* clean tungsten (110) surface, reaction Hf(NMe2)4 → C8H23HfN4* + H* (by C-H scission; Hf(NMe2)4 = tetrakis(dimethylamido)hafnium) at a full inhibitor layer of aniline (bound by aniline → C6H6N* + ½ H2; 2.7 per nm²), simulation cell cross-section 1.48 nm²: r2SCAN+rVV10 (remark: not checked against measurements; an unconfirmed saddle; the inhibitors move aside, over an unknown barrier) saddle-point energy relative to the isolated reactants 0.03 eV, energy barrier with respect to the adsorbed state 1.00 eV, E_TS(inhibited) − E_TS(uninhibited), each at its best site 3.65 eV
* a-MoO3 with 4.1 OH/nm² (Mo native oxide model), reaction O-H* + HfCl4 → O-HfCl3* + HCl at a full inhibitor layer of pyridine (bound by pyridine → C5H4N* + H*; 2.0 per nm²), 1.46 nm² supercell, gas pressure 10 Pa: transition-state theory on HSE06-D3(BJ)//r2SCAN+rVV10 (remark: not checked against measurements; a structure isn't fully relaxed; from a constrained structure, not a true saddle; its electronic state is in doubt; one patch of a glass that a learned potential made; with estimated vibrations) log k_b (base 10, backward reaction, s⁻¹) at 250 °C 12.7
* amorphous HfO2 with 6.7 OH per nm², carrying the product of O-H* + CoCp2 → O-Co(C5H5)* + CpH, H2 adsorbed, 1.19 nm² cell: r2SCAN+rVV10 (remark: one patch of a glass that a learned potential made; the precursor's own reaction is doubtful; the reference surface relaxed to a lower form) shortest H–Hf distance between the molecule and the surface (H in the molecule, Hf in the surface) 3.54 angstrom, net charge of the adsorbed molecule by Bader charge analysis -0.01 e
* amorphous SiO2 with 4.1 OH per nm², reaction O-[C3H9Si]* + AlHMe2 → O-AlHMe* + [C3H9Si]Me (AlHMe2 = hydridodimethylaluminium) at a full inhibitor layer of (dimethylamino)trimethylsilane (bound by SiMe3(NMe2) + H* → SiC3H9* + C2H7N; 2.8 per nm²), less one molecule per cell,, 1.45 nm² cell: rev-vdW-DF2//r2SCAN+rVV10 (remark: not checked against measurements; one patch of a glass that a learned potential made; the slab has a lower form) saddle-point energy relative to the isolated reactants 0.82 eV, energy barrier with respect to the adsorbed state 1.65 eV, ΔE_r for forming the adsorbed products from the non-interacting reactants -0.30 eV, ΔE, separated reactants → separated products -0.52 eV
* bare TiN(100) surface, reaction [C4H9S]* + Si2Cl6 → Cl* + [C4H9S]Si(SiCl3)Cl2 at a full inhibitor layer of butanethiol (bound by BuSH → C4H9S* + ½ H2; 5.6 per nm²), less one molecule per cell,, simulation cell cross-section 1.78 nm²: r2SCAN+rVV10 (remark: not checked against measurements; the reference layer relaxed to a lower form) saddle-point energy relative to the isolated reactants 1.72 eV, energy barrier with respect to the adsorbed state 2.15 eV
* amorphous Si3N4 with 4.3 NH2 and 4.3 NH per nm², carrying the product of N-H* + CoCp2 → N-Co(C5H5)* + CpH, reaction Co(C5H5)* + H2 → CoH(C5H5)* + H* (with that H on an atom that held the fragment), simulation cell cross-section 1.16 nm²: r2SCAN+rVV10 (remark: not checked against measurements; a bond of the adsorbed molecule is much longer than in the gas; includes a rearrangement of the surface; its edge-sharing tetrahedra may be unusually reactive; one patch of a glass that a learned potential made; the precursor's own reaction is doubtful; the reference surface relaxed to a lower form; the slab has a lower form) energy barrier with respect to the adsorbed state 0.76 eV
* clean copper (111) surface, reaction [C5H7O2]* + Ru(PhEt)(Et-chd) → [C5H7O2]Ru(PhEt)* + Et-chd (Ru(PhEt)(Et-chd) = (1-ethyl-1,4-cyclohexadiene)(ethylbenzene)ruthenium) at a full inhibitor layer of acetylacetone (enol) (bound by Hacac → C5H7O2* + ½ H2; 2.7 per nm²), less one molecule per cell,, 1.48 nm² supercell, gas pressure 10 Pa: transition-state theory on rev-vdW-DF2//r2SCAN+rVV10 (remark: not checked against measurements; from a constrained structure, not a true saddle; the constraint may raise the top; the true top may be higher; with estimated vibrations) Arrhenius activation energy of the surface reaction starting from the adsorbed state at 250 °C 1.65 eV, common logarithm of the forward reaction rate coefficient (per second, from the adsorbed state) at 250 °C 0.0, log10 of the reaction probability at 250 °C -10.8
* NH2/H-terminated Si(100)-(2×1) (one of each per dimer, all NH2 on the same side of the dimer row), reaction N-H* + Hf(NMe2)4 → N-Hf(NMe2)3* + HNMe2 (Hf(NMe2)4 = tetrakis(dimethylamido)hafnium) at a full inhibitor layer of butanethiol (bound by BuSH + NH2* → C4H9S* + NH3; 3.4 per nm²), less one molecule per cell,, simulation cell cross-section 1.18 nm²: rev-vdW-DF2//r2SCAN+rVV10 (remark: not checked against measurements) ΔE_r for forming the adsorbed products from the non-interacting reactants -0.16 eV
* clean ruthenium (0001) surface, reaction Rh(acac)3 → C15H20O6Rh* + H* (by C-H scission; Rh(acac)3 = tris(acetylacetonato)rhodium), simulation cell cross-section 1.57 nm²: optB88-vdW//r2SCAN+rVV10 (remark: r2SCAN+rVV10 missed its lab check on barriers) saddle-point energy relative to the isolated reactants -2.50 eV
* amorphous Al2O3 with 7.2 OH/nm², reaction O-H* + SiCl4 → O-SiCl3* + HCl, simulation cell cross-section 1.11 nm²: r2SCAN+rVV10 (remark: this method missed its lab check on barriers; a lower path may exist; an adduct forms first, over the path's highest saddle; one patch of a glass that a learned potential made; other bonds change too; the slab has a lower form) transition-state energy (relative to the separated reactants, after an earlier step) -0.72 eV
* clean molybdenum (110) surface, reaction MoCl5 → MoCl4* + Cl* at a full inhibitor layer of 1,3-diisopropylimidazol-2-ylidene (bound by IiPr → C9H15N2* + ½ H2; 2.0 per nm²), 1.54 nm² supercell, gas pressure 10 Pa: transition-state theory on rev-vdW-DF2//r2SCAN+rVV10 (remark: not checked against measurements; each molecule is taken to wait as the bound ion; from a constrained structure, not a true saddle; the adsorbed precursor is ionized, so this holds only at about one per cell; the reference layer relaxed to a lower form; with estimated vibrations) Arrhenius activation energy of the surface reaction starting from the adsorbed state at 400 °C 0.34 eV, common logarithm of the forward reaction rate coefficient (per second, from the adsorbed state) at 400 °C 9.5, log10 of forward reaction events per site per second at 400 °C, disregarding the reverse reaction 4.1
* product state of O-H* + MoCp2H2 → O-MoH(C5H5)2* + H2 on a-TiO2 at 4.1 OH nm⁻², reaction MoH(C5H5)2* + H2 → MoH2(C5H5)* + CpH, 1.46 nm² supercell, gas pressure 10 Pa: transition-state theory on rev-vdW-DF2//r2SCAN+rVV10 (remark: not checked against measurements; a lower path may exist; one patch of a glass that a learned potential made; the adsorbed and transition states count from slightly different forms of the surface; the reference surface relaxed to a lower form; the surface rearranged as it relaxed; with estimated vibrations) log10 of the net rate per site in s⁻¹ at 150 °C, for this reaction in the absence of competing ones -16.2, log10 of the net rate per site in s⁻¹ at 250 °C, for this reaction in the absence of competing ones -12.6, log10 of the net rate per site in s⁻¹ at 350 °C, for this reaction in the absence of competing ones -10.2, log10 of the net rate per site in s⁻¹ at 450 °C, for this reaction in the absence of competing ones -8.5
* hydroxylated m-ZrO2(-111) slab carrying 4.5 bridging OH per nm², reaction O-H* + MoO2(acac)2 → O-MoO2(acac)* + Hacac (MoO2(acac)2 = bis(acetylacetonato)dioxomolybdenum), 1.33 nm² supercell, gas pressure 10 Pa: transition-state theory on ωB97M-V//r2SCAN+rVV10 (remark: r2SCAN+rVV10 missed its lab check on sticking probabilities; with estimated vibrations) log k_b (base 10, backward reaction, s⁻¹) at 250 °C -3.3, log10 of the reaction probability at 250 °C 0.0